{"formula": "Ir_i in amorphous GeSe2", "case": "Fermi level at mid-gap", "xc": "HSE06 on r2SCAN geometries", "remark": "not checked against measurements; a learned potential made the glass; the guest binds to a flaw of the glass in some cells", "lowest-energy charge state [e]": 1}
{"formula": "amorphous gallium-zinc oxide (5:1 Ga:Zn)", "case": "O atom (neighbours Ga at 1.83 Å (which has 4 O), Ga at 1.89 Å (5 O), Ga at 1.93 Å (3 O); 3.0 Å from the defect) at an O vacancy (charge 0; the missing O was bonded to 3 Ga; nearest metals Ga at 1.5 Å, Ga at 1.6 Å, Ga at 2.3 Å, Ga at 3.4 Å and Ga at 3.4 Å), 1 eV broadening, energy scale calibrated to ZnO's measured peak", "xc": "r2SCAN with half a core hole", "remark": "such values missed their lab check; a learned potential made the glass", "oxygen K-edge photoabsorption onset (defined by σ reaching 0.25 Mb) [eV]": 533.04, "intensity-weighted mean energy of the O K-edge absorption (528–548 eV) [eV]": 539.42, "1st peak energy in O K-XANES (of 4 peaks) [eV]": 535.6, "hν at the 2nd of 4 O K-edge absorption maxima [eV]": 537.8, "position of the 3rd of 4 oxygen K-edge X-ray absorption peaks [eV]": 540.6, "O K-edge NEXAFS peak position (4th of 4) [eV]": 546.5}
{"formula": "vacant O site near the boundary between HfO2 and GaN(0001)", "case": "1.9 Å into the amorphous HfO2 from interface 2, the N face, (000-1), of GaN against HfO2, at a site bonded to 2 Hf", "xc": "r2SCAN", "remark": "one site in one model; shallow levels aren't counted; a nearby site is lower; a lower state of another sort isn't counted; includes a wider rearrangement of the stack; a lower structure may be missing", "lowest-energy charge state with the Fermi level at the GaN valence band edge [e]": 2, "stable charge state at the CBM of GaN [e]": 1}
{"formula": "MFM capacitor at V = 0 (film: Pca21 Hf0.5Zr0.5O2 (001), both electrodes: TaN (111) with Ta termination)", "case": "8 cation planes thick, ordered alloy, rock-salt TaN strained to fit the film, abrupt single-domain model, polarization counted from cubic fluorite, with 1 O removed for each outermost cation at its top interface, polarized toward the top interface", "xc": "RPBE on r2SCAN+rVV10 geometries", "remark": "the same calculation in HSE06 missed its lab check; an electrode reconstructed", "electron barrier Φe at the interface with negative bound polarization charge [eV]": 0.81, "electron barrier height for polarization directed toward the interface [eV]": 0.44, "hole injection barrier at the electrode from which the polarization points away [eV]": 3.33, "φBp at the interface where P points from the film into the electrode [eV]": 3.69}
{"formula": "amorphous Si3N4 surface carrying 4.3 × 10¹⁴ NH2/cm² and 4.3 × 10¹⁴ NH/cm²", "case": "band of the antisymmetric N-C stretch of CH3 bonded to N (mixed with the rock of CH3 bonded to N; the higher in wavenumber of 2 such; 3 modes per cell) at the reacting site after the step N-H* + Hf(NMe2)4 → N-Hf(NMe2)3* + HNMe2, 1.2 nm² cell", "xc": "PBEsol", "remark": "one small patch, and a learned potential made the glass; the product may have lower forms", "mean length of the bonds involved in the stretch [Å]": 1.451}
{"formula": "gas-phase conversion of HfFI3 to HfF2I2 via protonolysis by HF with release of HI", "xc": "ωB97M-V//ωB97X-D3(BJ)", "remark": "this method missed its lab check on activation energies", "activation enthalpy at 298 K relative to the separated reactants on the singlet surface [kJ/mol]": -2.5}
{"formula": "cleavage of the Si–H bond in Si(SiH3)3-H (Si cluster model) by aqueous OH⁻", "case": "4 further explicit waters, etchant at 1 mol/L, associative path", "xc": "ωB97M-V/SMD//B3LYP-D4", "remark": "this method missed its lab check", "Gibbs free energy of association of the separated reactants into the reactant complex at 25 °C [kJ/mol]": 27.3, "ΔG‡(TS1) vs. separated reactants (Si–O formation, 25 °C) [kJ/mol]": 49.9, "Gibbs free energy change for forming the intermediate adduct from the separated reactants at 25 °C [kJ/mol]": 37.9, "ΔG‡ of TS2 (Si–H scission with H transfer, 25 °C) measured from the separated reactants [kJ/mol]": 76.1, "product-complex free energy at 25 °C, referenced to the free reactants [kJ/mol]": -50.1}
{"formula": "gas-phase dissociative ionization e⁻ + Htriaz → (CH3)2CHNNNH + iPr⁺ + 2 e⁻", "case": "parent molecule: 1,3-diisopropyltriazene", "xc": "CCSD(T)//ωB97X-D3(BJ)", "thermodynamic threshold energy at 0 K [eV]": 10.75}
{"formula": "near-interface Si dangling bond (three Si–C back bonds) in model 3 of polar-face 4H-SiC/SiO2 after O addition", "case": "0.7 Å into the 4H-SiC from interface 1, the Si face, (0001), of 4H-SiC against SiO2", "xc": "TASK", "remark": "one site in one model; shallow levels aren't counted; a lower structure may be missing", "equilibrium defect charge at EF − EV = 0, referenced to the 4H-SiC valence band [e]": 0.00, "stable defect charge in the n-type limit (EF = E_CBM) of 4H-SiC [e]": -1}
{"formula": "baddeleyite (ZrO2)", "case": "F_O–Mg_Zr pair, charge 0, spin 1/2, on the O site with 3 Zr at a mean 2.09 Å, about C1 symmetry, nucleus: Zr with 7 O at 2.05 to 2.25 Å, 2.25 Å from the atom with the most spin", "xc": "PBEsol on HSE06 geometries", "remark": "this charge is never the stable one", "quadrupole interaction constant eQV_zz/h for zirconium-91 [MHz]": -26.5, "∫(ρ↑ − ρ↓) dV over the atom's Voronoi cell [electrons]": -0.011}
{"formula": "Co(EtCp)2 adsorbed on Si-terminated CoSi2(111) precovered with 4.7 I per nm²", "case": "1.49 nm² cell", "xc": "rev-vdW-DF2", "remark": "includes a transfer of charge that depends on the cell, and is probably overstated", "total net Bader charge summed over the adsorbate atoms [e]": 0.62, "work-function difference between the surface with and without the adsorbate [eV]": -1.18, "highest harmonic wavenumber of the adsorbate [cm⁻¹]": 3149}
{"formula": "gaseous BCl3(NMe3)", "case": "name: trichloro(trimethylamine)boron", "xc": "G0W0@ωB97X-D3(BJ)//ωB97X-D3(BJ)", "IE of occupied level 7, numbered from the top with degenerate levels merged [eV]": 14.4, "IE of occupied level 8, numbered from the top with degenerate levels merged [eV]": 14.6, "IE of occupied level 9, numbered from the top with degenerate levels merged [eV]": 15.6, "IE of occupied level 10, numbered from the top with degenerate levels merged [eV]": 16.1, "IE of occupied level 11, numbered from the top with degenerate levels merged [eV]": 17.4, "IE of occupied level 12, numbered from the top with degenerate levels merged [eV]": 18.6}
{"formula": "F on O's site in amorphous InGaZnO4", "case": "at an O site originally bonded to Ga at 1.89 Å, Ga at 1.89 Å, In at 2.20 Å", "xc": "r2SCAN", "remark": "a learned potential made the glass; not checked against measurements; one site in one model; includes a lasting rearrangement of the glass", "Fermi level, counted upwards from the conduction band minimum, at which the ion takes two electrons and parts into a neutral O vacancy and a distant ion (charge +1) [eV]": 0.98}
{"formula": "O vacancy near the amorphous SiO2/β-Ga2O3(-201) interface", "case": "5.1 Å into the amorphous SiO2 from interface 1, total charge 0, reaction: Si-Si + a free H atom → Si• + H-Si, or a bridge of H", "xc": "HSE06 + transition-state theory with a kT/h prefactor", "remark": "one path at one site in one model; not checked against measurements", "log10(k_rev/s⁻¹) with zero-point energy correction at 125 °C": -1.1, "log10(k_rev/s⁻¹) with zero-point energy correction at 400 °C": 4.8}
{"formula": "amorphous phase of In-Ga-Zn-O with 1:4:1 cation stoichiometry", "case": "Zn atom (neighbours O at 1.92, 1.92 and 1.93 Å; H at 1.67 Å; nearest metal Zn at 2.62 Å; 1.67 Å from the defect) at an O vacancy holding two H (charge +2; as one H on metal and a hydroxyl; the missing O was bonded to 1 In, 1 Ga and 2 Zn; nearest metals Zn at 1.9 Å, Zn at 2.0 Å, Ga at 2.2 Å, In at 2.4 Å and Ga at 3.5 Å)", "xc": "r2SCAN", "remark": "such values missed their lab check; a learned potential made the glass; the structure isn't a minimum in HSE06", "⁶⁷Zn quadrupole coupling C_Q (eQV_zz/h) [MHz]": 10.2, "quadrupolar asymmetry parameter ηQ": 0.70}
{"formula": "amorphous Ga-Zn oxide (Ga:Zn = 1:1)", "case": "O atom (bonded to 1 Ga and 2 Zn; 2.78 Å from the defect) at interstitial H (charge -1; as H on metal; nearest metals Zn at 1.6 Å, Zn at 1.8 Å, Ga at 2.8 Å, Zn at 2.9 Å and Zn at 2.9 Å)", "xc": "HSE06 on r2SCAN geometries", "remark": "such values missed their lab check; a learned potential made the glass; usually not the lowest form at this charge", "C_Q (e²qQ/h) of ¹⁷O [MHz]": 5.72}
{"formula": "gaseous TaClBr", "case": "name: bromochlorotantalum", "xc": "binary-encounter-Bethe (BEB) theory on Hartree-Fock orbitals with an ωB97M-V threshold", "remark": "not checked against measurements; a ground state's spin is unsure", "total electron-impact ionization cross section at 8 eV [Å²]": 0.000302, "total electron-impact ionization cross section at 10 eV [Å²]": 0.437, "total electron-impact ionization cross section at 12 eV [Å²]": 1.05, "total electron-impact ionization cross section at 15 eV [Å²]": 3.03}
{"formula": "single S atom on free-standing nanoporous graphene (one hexagon of six C atoms removed, 6 pore-edge atoms substituted by O)", "xc": "r2SCAN+rVV10", "remark": "barely checked against measurements", "ΔE_trap at the deepest site (relative to a pristine-sheet adatom, negative if trapped) [eV]": -1.26}
{"formula": "gas-phase dissociative electron attachment e⁻ + P(OH)(OiPr)2 → P(OiPr)2⁻ + OH", "xc": "B2GP-PLYP-D3(BJ)//ωB97X-D3(BJ)", "remark": "not checked against measurements", "thermodynamic threshold energy at 0 K [eV]": 3.86}
{"formula": "amorphous indium-gallium oxide (1:2 In:Ga)", "case": "Ga atom (bonded to 5 O; 3.91 Å from the defect) at an O vacancy (charge 0; the missing O was bonded to 1 In and 2 Ga; nearest metals In at 1.6 Å, Ga at 1.7 Å, Ga at 2.4 Å, Ga at 3.2 Å and Ga at 3.7 Å)", "xc": "r2SCAN", "remark": "not checked against measurements; a learned potential made the glass; with the core hole its sign may differ", "initial-state contribution to the Ga 1s binding energy shift from the average over Ga atoms in the defect-free film [eV]": 0.09, "Ga 1s binding energy shift in the initial-state approximation, relative to the same atom without the defect [eV]": -0.04}
{"formula": "AlAs(110) (clean surface)", "case": "reaction Zn(C2H5)2(g) → ZnC2H5* + C2H5* (dissociative adsorption; ZnC2H5 goes to the As atom and C2H5 to the Al atom) at two bonded surface atoms (bare Al and bare As), 1.36 nm² cell", "xc": "r2SCAN+rVV10", "remark": "its k-points omit Γ, so the gap may be too wide", "E_HOMO (slab, vs. vacuum, before reaction) [eV]": -5.81, "pre-reaction slab LUMO (vs. vacuum) [eV]": -3.97}
{"formula": "the reaction Ir(hfac)(CO)2* + O* → Ir(CO)2* + CF3C(O)2CHC(CF3)O* on Ir(211) precovered with 5.5 O per nm²", "case": "1.82 nm² cell, hfac: hexafluoroacetylacetonate", "xc": "RPBE//rev-vdW-DF2", "remark": "the layer rearranges into a higher form than its reference, and a lower one may exist; the barrier may be too high, as the path starts above the reactants' lowest state; the search may have missed a lower arrangement of the layer; the barrier may be too low, as DFT didn't follow the whole path; DFT didn't follow the whole path", "energy barrier measured from the isolated adsorbed reactants [eV]": 1.25}
{"formula": "amorphous indium-zinc oxide (1:2 In:Zn)", "case": "Zn atom (bonded to 4 O; 3.69 Å from the defect) at interstitial H (charge -1; as a hydroxyl; nearest metals Zn at 2.2 Å, Zn at 2.5 Å, Zn at 2.6 Å, In at 2.8 Å and In at 2.9 Å)", "xc": "HSE06 on r2SCAN geometries", "remark": "such values missed their lab check; a learned potential made the glass; it may ionize in a larger cell; metals trap two of the electrons, and in HSE06 such forms are almost never as stable as charge +1", "⁶⁷Zn quadrupole coupling C_Q (eQV_zz/h) [MHz]": 19.4}
{"formula": "CdF2(111) facet", "case": "reaction Cd* + 2 F* + 2 HCl(g) → Cd vacancy + CdCl2(g) + 2 HF(g) at a top Cd atom (originally bonded to 7 F), 1.50 nm² cell", "xc": "r2SCAN+rVV10", "remark": "this method missed its lab check on which materials etch", "overall reaction energy per atom removed [eV]": 3.13}